Compound; Case; Method; Remark; Result
the reaction SiH2I2* → SiH2I* + I* on Cu(111); -; harmonic transition-state theory on optB88-vdW//rev-vdW-DF2; "the same calculation in rev-vdW-DF2 missed its lab check on barriers; it probably has a faster way to split"; "log₁₀(k_−1/s⁻¹), reverse step, per site with θ = 1 for each reacting adsorbate, T = 300 °C 11.3; common logarithm of the reaction probability per molecule striking the surface from the gas at 300 °C 0.0"
Langmuir–Hinshelwood step Ti(C2H5)(CH3)Cl2* + H* → Ti(CH3)Cl2* + C2H6* on the Al-terminated (110) face of γ-TiAl; -; harmonic transition-state theory on RPBE//rev-vdW-DF2; "may include the slab's own magnetism; a much lower path may exist"; log₁₀(k_−1/s⁻¹), reverse step, per site with θ = 1 for each reacting adsorbate, T = 300 °C -2.3
elementary step HI* + * → H* + I* on Mo(110) with 6.2 I/nm² pre-adsorbed; slab cell with a surface area of 1.12 nm²; harmonic transition-state theory on RPBE//rev-vdW-DF2; -; log₁₀(k_−1/s⁻¹), reverse step, per site with θ = 1 for each reacting adsorbate, T = 300 °C -4.5
reaction Rh(MeCp)(chd)* + O* → Rh(cyclo[CH2CHCHCHCHCH])(MeCp)* + OH* on Rh(211); chd: 1,3-cyclohexadiene; harmonic transition-state theory on optB88-vdW//rev-vdW-DF2; "the same calculation in rev-vdW-DF2 missed its lab check on barriers; a bond is so stretched that an adsorbate may be little more than its pieces"; log₁₀(k_−1/s⁻¹), reverse step, per site with θ = 1 for each reacting adsorbate, T = 300 °C -14.3
CH3F* → CH3* + F* step on ruthenium/silicon-terminated CsCl-type RuSi(110); -; harmonic transition-state theory on RPBE//rev-vdW-DF2; -; "log₁₀(k_−1/s⁻¹), reverse step, per site with θ = 1 for each reacting adsorbate, T = 300 °C -3.9; common logarithm of the reaction probability per molecule striking the surface from the gas at 300 °C -11.9"
reaction Ru(C2H5)Cp(CO)2* → Ru(cyclo[CCHCHCHCH])(C2H5)(CO)2* + H* on Ru(10-11); -; harmonic transition-state theory on rev-vdW-DF2; "this method missed its lab check on barriers; a ligand is bound by another atom than usual; a pose with a barely broken bond is lower"; log₁₀(k_−1/s⁻¹), reverse step, per site with θ = 1 for each reacting adsorbate, T = 300 °C -3.4
hydrogen transfer from adsorbed CH3OH to the Si-terminated (10-11) surface of hexagonal MoSi2 to form adsorbed CH2OH; -; harmonic transition-state theory on rev-vdW-DF2; "this method missed its lab check on barriers; the surface itself rearranges"; log₁₀(k_−1/s⁻¹), reverse step, per site with θ = 1 for each reacting adsorbate, T = 300 °C -0.5
dissociation of adsorbed SiI into adsorbed I and adsorbed Si on the Si-terminated TaSi2(10-12) surface; -; harmonic transition-state theory on RPBE//rev-vdW-DF2; "the surface itself rearranges; the saddle is mainly another motion than the bond's breaking"; log₁₀(k_−1/s⁻¹), reverse step, per site with θ = 1 for each reacting adsorbate, T = 300 °C 7.2
formation of C5H5* and SiI2* from cyclo[CH(SiI2)CHCHCHCH]* on silicon-terminated TiSi(210) (axis convention b < c < a); -; harmonic transition-state theory on RPBE//rev-vdW-DF2; "a bond is so stretched that an adsorbate may be little more than its pieces; close to its periodic image, so may depend on the cell's size; the saddle is mainly another motion than the bond's breaking; further bonds break past the saddle"; log₁₀(k_−1/s⁻¹), reverse step, per site with θ = 1 for each reacting adsorbate, T = 300 °C 6.2
loss of one H atom from adsorbed HCHO to the surface, forming HCO* and H*, on Al-terminated Al3Ta(110); -; harmonic transition-state theory on r2SCAN+rVV10//rev-vdW-DF2; "the same calculation in rev-vdW-DF2 missed its lab check on barriers; a lower minimum than the products' lies just after the saddle"; log₁₀(k_−1/s⁻¹), reverse step, per site with θ = 1 for each reacting adsorbate, T = 300 °C 12.1
elementary step AlI3* + CoCl2* → AlClI3* + CoCl* on Al/Co-terminated CoAl(110); -; harmonic transition-state theory on RPBE//rev-vdW-DF2; "the program warned about an electronic state; close to its periodic image, so may depend on the cell's size; only an estimate, as no saddle converged"; log₁₀(k_−1/s⁻¹), reverse step, per site with θ = 1 for each reacting adsorbate, T = 300 °C 7.5
the reaction CH3CHCH2* → CH2CHCH2* + H* on Co/Si-terminated CoSi(100) precovered with 15.4 Si per nm²; 1.17 nm² cell; harmonic transition-state theory on rev-vdW-DF2; "this method missed its lab check on clean surfaces' barriers; the surface itself rearranges; the layer rearranges into a higher form than its reference, and a lower one may exist; the barrier may be too high, as the path starts above the reactants' lowest state"; log₁₀(k_−1/s⁻¹), reverse step, per site with θ = 1 for each reacting adsorbate, T = 300 °C -1.0
loss of one I atom from adsorbed NbI2 to the surface, forming NbI* and I*, on Si-terminated NbSi2(10-12); -; harmonic transition-state theory on optB88-vdW//rev-vdW-DF2; the same calculation in rev-vdW-DF2 missed its lab check on barriers; log₁₀(k_−1/s⁻¹), reverse step, per site with θ = 1 for each reacting adsorbate, T = 300 °C 10.4
elementary step CNH2* → CNH* + H* on β-Mo2N(001) (Mo/N termination); -; harmonic transition-state theory on RPBE//rev-vdW-DF2; the program warned about an electronic state; log₁₀(k_−1/s⁻¹), reverse step, per site with θ = 1 for each reacting adsorbate, T = 300 °C 2.6
SiH4* → SiH3* + H* on Si-terminated C54-TiSi2(111) with 10.3 Cl/nm² preadsorbed; slab cell with a surface area of 1.36 nm²; harmonic transition-state theory on rev-vdW-DF2; "this method missed its lab check on clean surfaces' barriers; the surface itself rearranges; the layer rearranges into a lower form than its reference; an adsorbed state may be short-lived; the layer has a lower arrangement that the search missed; counts from the reactant's rearranged layer; the top may be too high, as its layer is in a higher form than the reactant's; may include a further rebuilding of the surface"; log₁₀(k_−1/s⁻¹), reverse step, per site with θ = 1 for each reacting adsorbate, T = 300 °C 5.9
W(OH)Cl4* → WOCl4* + H* on the Si-terminated tetragonal WSi2(112) surface; -; harmonic transition-state theory on rev-vdW-DF2; "this method missed its lab check on barriers; only an estimate, as no saddle converged"; log₁₀(k_−1/s⁻¹), reverse step, per site with θ = 1 for each reacting adsorbate, T = 300 °C 1.8
the reaction AlHI* → AlH* + I* on Al/Ir-terminated IrAl(110); -; harmonic transition-state theory on RPBE//rev-vdW-DF2; "the barrier may be far too high, as the path may not begin at the reactant's lowest pose; DFT didn't follow the whole path; the saddle is mainly another motion than the bond's breaking"; log₁₀(k_−1/s⁻¹), reverse step, per site with θ = 1 for each reacting adsorbate, T = 300 °C 7.7
reaction between adsorbed Al(CH3CH(CH2)CH3)3 and adsorbed CuCl that yields adsorbed Al(CH3CH(CH2)CH3)3Cl and an adsorbed Cu atom on the Al-terminated (001) surface of θ-CuAl2; -; harmonic transition-state theory on rev-vdW-DF2; "this method missed its lab check on barriers; the surface itself rearranges; only an estimate, as no saddle converged; further bonds break past the saddle"; log₁₀(k_−1/s⁻¹), reverse step, per site with θ = 1 for each reacting adsorbate, T = 300 °C 2.9
Ti(NH2)(HI)I2* dissociation into Ti(NH2)I2* and HI* on the N/Ti-terminated TiN(100) surface; -; harmonic transition-state theory on RPBE//rev-vdW-DF2; the path may not begin at the reactant's pose; log₁₀(k_−1/s⁻¹), reverse step, per site with θ = 1 for each reacting adsorbate, T = 300 °C 9.8
the reaction Co(iPr-dad)2* → Co(CH3CH(CH3)NCHCNCH(CH3)CH3)(iPr-dad)* + H* on Si-terminated CoSi2(111); iPr-dad: 1,4-diisopropyl-1,4-diazabutadiene; harmonic transition-state theory on optB88-vdW//rev-vdW-DF2; "the same calculation in rev-vdW-DF2 missed its lab check on barriers; close to its periodic image, so may depend on the cell's size"; log₁₀(k_−1/s⁻¹), reverse step, per site with θ = 1 for each reacting adsorbate, T = 300 °C -13.7
Ir(C2H5)(CO)3(a) → Ir(CO)3(a) + C2H5(a) on the iridium (111) surface; -; harmonic transition-state theory on RPBE//rev-vdW-DF2; the barrier may be far too high, as the path may not begin at the reactant's lowest pose; log₁₀(k_−1/s⁻¹), reverse step, per site with θ = 1 for each reacting adsorbate, T = 300 °C -3.7
bond scission of adsorbed SiCl3CH3 that gives SiCl2CH3* and Cl* on nickel (111); -; harmonic transition-state theory on RPBE//rev-vdW-DF2; -; "log₁₀(k_−1/s⁻¹), reverse step, per site with θ = 1 for each reacting adsorbate, T = 300 °C -1.6; common logarithm of the reaction probability per molecule striking the surface from the gas at 300 °C -15.5"
C2H6* ⟶ C2H5* + H* at the Si-terminated (011) facet of PtSi (lattice constants b < a < c); -; harmonic transition-state theory on RPBE//rev-vdW-DF2; -; "log₁₀(k_−1/s⁻¹), reverse step, per site with θ = 1 for each reacting adsorbate, T = 300 °C -6.6; common logarithm of the reaction probability per molecule striking the surface from the gas at 300 °C -15.3"
the reaction Al(CH3CH(CH2)CH3)2* + ScI3* → Al(CH3CH(CH2)CH3)2I* + ScI2* on Al/Sc-terminated Al3Sc(111); -; harmonic transition-state theory on rev-vdW-DF2; "this method missed its lab check on barriers; an adsorbate has partly split; close to its periodic image, so may depend on the cell's size"; log₁₀(k_−1/s⁻¹), reverse step, per site with θ = 1 for each reacting adsorbate, T = 300 °C 7.9
bond scission of adsorbed ZnF2 that gives ZnF* and F* on tungsten (110); -; harmonic transition-state theory on optB88-vdW//rev-vdW-DF2; "the same calculation in rev-vdW-DF2 missed its lab check on barriers; no saddle, as the path falls straight to the products"; "log₁₀(k_−1/s⁻¹), reverse step, per site with θ = 1 for each reacting adsorbate, T = 300 °C 10.2; common logarithm of the reaction probability per molecule striking the surface from the gas at 300 °C 0.0"
surface reaction TiF* + H* → Ti* + HF* on the Al-terminated Al3Ti(110) surface; -; harmonic transition-state theory on rev-vdW-DF2; this method missed its lab check on barriers; log₁₀(k_−1/s⁻¹), reverse step, per site with θ = 1 for each reacting adsorbate, T = 300 °C 10.2
bond scission of adsorbed CH2CH2I that gives C2H4* and I* on cobalt (0001); -; harmonic transition-state theory on rev-vdW-DF2; "this method missed its lab check on barriers; no saddle, as the path falls straight to the products; a reactant or product has no intact minimum"; log₁₀(k_−1/s⁻¹), reverse step, per site with θ = 1 for each reacting adsorbate, T = 300 °C -4.3
reaction O2* → 2 O* on N-terminated ε-TaN(10-11); -; harmonic transition-state theory on r2SCAN+rVV10//rev-vdW-DF2; "the same calculation in rev-vdW-DF2 missed its lab check on barriers; probably too high; it probably has a faster way to split; no saddle, as the path falls straight to the products; a reactant or product has no intact minimum"; log₁₀(k_−1/s⁻¹), reverse step, per site with θ = 1 for each reacting adsorbate, T = 300 °C -28.0
reaction AlCpCl* → Al(Cp)* + Cl* on Al-terminated RuAl(100); -; harmonic transition-state theory on rev-vdW-DF2; "this method missed its lab check on barriers; a lower minimum than the products' lies just after the saddle"; log₁₀(k_−1/s⁻¹), reverse step, per site with θ = 1 for each reacting adsorbate, T = 300 °C 11.4
dissociation step *CHC → *CH + *C on the (111) facet of NiSi terminated by both Ni and Si; -; harmonic transition-state theory on rev-vdW-DF2; "this method missed its lab check on barriers; the surface itself rearranges; the saddle has no imaginary mode on a rigid slab; the barrier may be too low, as DFT didn't follow the whole path"; log₁₀(k_−1/s⁻¹), reverse step, per site with θ = 1 for each reacting adsorbate, T = 300 °C -1.7
SiF* + H* → HF* + Si* on the Ni-terminated δ-Ni2Si(100) surface (b < a < c); -; harmonic transition-state theory on RPBE//rev-vdW-DF2; the surface itself rearranges; log₁₀(k_−1/s⁻¹), reverse step, per site with θ = 1 for each reacting adsorbate, T = 300 °C 6.4
the reaction CH3O* → CH3* + O* on Sc/Si-terminated ScSi(010) (axes c < a < b); -; harmonic transition-state theory on RPBE//rev-vdW-DF2; the program warned about an electronic state; log₁₀(k_−1/s⁻¹), reverse step, per site with θ = 1 for each reacting adsorbate, T = 300 °C -7.5